First-principles data

According to r²SCAN, Y4Ga3Sn (Pmm2) has a resistivity × MFP, worst axis of 49.7 ×10⁻¹⁶ Ω m² and a spin polarization of the current of 27 %.
According to r²SCAN, tetragonal YAu8 (I4/mmm, #139) has a resistivity × MFP, worst axis of 16.9 ×10⁻¹⁶ Ω m².
According to r²SCAN, La4Ga3Ge (Pmm2) has a resistivity × MFP, worst axis of 61.7 ×10⁻¹⁶ Ω m² and a spin polarization of the current of 31 %.
At the r²SCAN level, tetragonal SrIrGe3 (I4mm, #107) shows a resistivity × MFP, worst axis of 24.5 ×10⁻¹⁶ Ω m².